Computed values

Calculations on a small hole polaron in GaAlO₃ (gallium aluminum oxide) (R32) with DFT (r2SCAN) yield an energy gain upon self-trapping of 0.76 eV, an Et − Ev of 2.20 eV, an energy cost of the lattice distortion of 1.44 eV and a hopping barrier of 0.36 eV. Calculations on a Dy_La center in BaLa₂ZnS₅ (barium lanthanum zinc sulfide) (I4/mcm) with r2SCAN with HSE06 band edges (remark: 4f levels left out) yield a transition level ε(+/0) measured from the VBM of 0.13 eV and a transition level ε(+/0) measured down from the CBM of 2.20 eV. Calculations on a (112̄0) slab of AlBaSiH (P3m1) (AlBaSiH-terminated, with AlBaSiH beneath) with DFT (r2SCAN) yield a Δz of surface Ba (positive away from the slab center) of 0.25 Å, a Δz of surface Si (positive away from the slab center) of 0.07 Å, a Δz of surface Al (positive away from the slab center) of -0.12 Å and a Δz of surface H (positive away from the slab center) of 1.16 Å. Calculations on F on Se's site in Mg4Se3S (Pmn21) (site 4b at 0.25 0.33 0.12) with hybrid DFT (HSE06) yield a transition level ε(+/0) measured from the VBM of 3.10 eV, a transition level ε(+/0) measured down from the CBM of 0.76 eV, a transition level ε(0/−) measured from the VBM of 3.34 eV and a transition level ε(0/−) measured down from the CBM of 0.52 eV. Calculations on a (2 2 1) slab of Ti₈C₂N₃ (C2/m) (Ti₈C₂N₃-terminated, with Ti₈C₂N₃ beneath) with DFT (r2SCAN) yield a workfunction of 3.6 eV. Calculations on a Hᵢ center in weberite-type Ca₂Sb₂O₇ with DD-RSH-CAM (remark: further charges may be stable) yield a transition level ε(+/0) measured from the VBM of 5.41 eV and a transition level ε(+/0) measured down from the CBM of 0.02 eV. Calculations on a (0 0 1) slab of orthorhombic antiperovskite Ca₃GeO (Pnma) (terminated by 2 Ca, with Ca beneath) with DFT (r2SCAN) (remark: The ionisation energy lies outside the usual range, so it may be wrong) yield a Δz of surface Ca (positive away from the slab center) of -0.35 Å. Calculations on a (1 0 1) slab of SnGaPdIrSr (P4/nmm) (PdGa-terminated, with Ir beneath) with DFT (r2SCAN) yield a workfunction of 4.6 eV. With r2SCAN+rVV10, we obtain for a random alloy of PbTe0.886S0.114 (Fm-3m) an alloy mixing energy E_mix of 14.2 meV atom⁻¹, an interaction parameter Ω of 0.281 eV per shared site, a crystallographic density Dx of 8.07 g/cm³ and a relative volume of mixing ΔV_mix/V_Vegard of 0.3 %. Calculations on a Li_Cd center in Cd₂HgTe₂Se (Cmc2₁) with r2SCAN+rVV10 with HSE06 band edges yield a transition level ε(0/−) measured from the VBM of 0.03 eV and a transition level ε(0/−) measured down from the CBM of 0.98 eV. Calculations on a V_Co (q = 0) center in ErCoC₂ (erbium cobalt carbide) (Amm2) (Co-rich) with DFT (r2SCAN) yield a formation energy E_f of 1.4 eV. With r2SCAN with HSE06 band edges, we obtain for a Ta_Na center in NaBa₃TaO₆ (sodium barium tantalum oxide) (R3̄c) (remark: further charges may be stable) a full width at half maximum of the emission band at 300 K for hole capture at charge +3 of 0.63 eV. Calculations on a (1 1 0) slab of BiS₂ (bismuth sulfide) (C2/m) (Bi-terminated, with S beneath) with r2SCAN+rVV10 yield an E_surf of 0.5 J m⁻². Calculations on the (100) surface of Nd2NCl3 (Pbcn) (ending in Cl over Nd) with DFT (r2SCAN) yield an E_surf of 0.3 J m⁻². Calculations on K migration by the interstitial mechanism in ZnTe (zinc-blende, charge +1) with DFT (r2SCAN) (remark: The lowest form's or the saddle's largest moves, in the smaller cell and then in HSE06, add up to over 0.8 Å, so HSE06's value is less sure; this method missed its lab check) yield an Em (3D) of 1.11 eV. With DFT (r2SCAN), we obtain for a (1 0 3) slab of Ca₆MgAl intermetallic (I4/mmm) (terminated by half a plane of Mg, with Ca beneath) an E_surf of 0.6 J m⁻².